Computed values

cubic Co6Zr2B (Fm-3m, #225), neutral Zr-on-Co antisite, 36-atom supercell, referenced to the pure elements by GGA-PBEsol -> formation energy 1.77 eV
monoclinic Nb2TiMgO8 (C2, #5), neutral O vacancy (site 4 of 4), 24-atom supercell, referenced to the pure elements by r²SCAN+D3(BJ)-ATM -> formation energy 5.38 eV
triclinic Hg6CdTe7 (P1, #1), neutral Hg vacancy (site 2 of 6), 28-atom supercell, referenced to the pure elements by AM05 (remark: doubtful: it includes the strain energy of another functional's geometry) -> formation energy 1.61 eV
orthorhombic SnPt5 (Cmmm, #65), neutral Pt vacancy (site 2 of 3), 36-site supercell, μ_Sn at the Sn-rich limit by MACE-MPA-0 (machine-learned potential) -> formation energy 0.66 eV
hexagonal AlTaTiN (P-6m2, #187), neutral N vacancy, 32-atom supercell, referenced to the pure elements by GGA-PBEsol (remark: doubtful) -> formation energy 3.38 eV
monoclinic Ga6InP3Sb4 (Cm, #8), neutral Sb-on-Ga antisite (site 1 of 6), 42-atom supercell, referenced to the pure elements by GGA-PBEsol -> formation energy 1.49 eV
orthorhombic Zn2Sn3MgO6 (Pmm2, #25), neutral native Sn interstitial, 24-atom supercell, referenced to the pure elements by vdW-DF-cx (remark: doubtful: it includes the strain energy of another functional's geometry) -> formation energy 3.57 eV
alpha-CuP2O4H4, neutral native H interstitial, 44-atom supercell, referenced to the pure elements by r²SCAN+D4 (remark: doubtful: it includes the strain energy of another functional's geometry) -> formation energy 0.50 eV
tetragonal Al3Ga3P4As2 (P-4m2, #115), neutral Al vacancy (next to 4 P), 24-atom supercell, referenced to the pure elements by r²SCAN -> formation energy 5.37 eV
orthorhombic AgRuO3 (Pmmm, #47), neutral Ag vacancy, 30-atom supercell, referenced to the pure elements by MACE-MPA-0 (machine-learned potential) -> formation energy 0.29 eV
orthorhombic TiAg2K2S4 (C222, #21), neutral Ag-on-Ti antisite, 36-atom supercell, referenced to the pure elements by r²SCAN -> formation energy 6.97 eV
La4RhGa3 (Pmm2), neutral Rh vacancy, 32-atom cell, from the pure elements by SevenNet-0 (machine-learned potential) -> formation energy 1.84 eV